{"compound": "(10-10)-oriented hexagonal Ti6Ga2As surface", "space_group": "P-62m", "system": "18.1 Å thick", "method": "PET-OMAD-S (machine-learned potential)", "surface energy [J/m2]": 2.0}
{"compound": "(10-10)-oriented hexagonal BaTlSb surface", "space_group": "P6_3mc", "system": "12.6 Å thick", "method": "r²SCAN", "remark": "doubtful: it includes the strain energy of another functional's geometry", "surface energy [J/m2]": 0.7}
{"compound": "(100)-oriented tetragonal Cs2AuMnBr6 surface", "space_group": "I4/mmm", "system": "3.9 Å thick", "method": "GGA-PBEsol", "largest spin moment on one atom [μB]": 3.650}
{"compound": "(101)-oriented tetragonal Ni2TlSe2 surface", "space_group": "I4/mmm", "system": "3.7 Å thick", "method": "DFT-LDA", "remark": "doubtful: it includes the strain energy of another functional's geometry", "surface energy [J/m2]": 0.8}
{"compound": "monoclinic Hf3Ti2S2Se8", "space_group": "C2/m", "method": "r2SCAN+D3(BJ)", "volume [Å³/atom]": 23}
{"compound": "monoclinic ZrSn3S4Se4", "space_group": "C2/m", "system": "Br_{S} (next to 2 Sn and 1 Zr), 1/8 substitution", "method": "N12", "remark": "doubtful: it includes the strain energy of another functional's geometry", "substitution energy [eV]": -0.6}
{"compound": "CuBiO3", "system": "(100) film, about 10 Å thick (on the ordered crystal's own axes), with Sb for the outermost Bi", "method": "GGA-PBEsol", "density of states within about 0.2 eV of the Fermi level [states/eV per atom]": 0.363}
{"compound": "VPt5Ni6", "space_group": "Immm", "method": "r²SCAN", "density of states within about 0.4 eV of the Fermi level [states/eV per atom]": 1.277, "shear modulus (Hill average) [GPa]": 90.48, "Young's modulus (Hill average) [GPa]": 242.1, "Poisson's ratio (Hill average)": 0.338, "longitudinal speed of sound in a polycrystal [km/s]": 4.958, "transverse speed of sound in a polycrystal [km/s]": 2.455}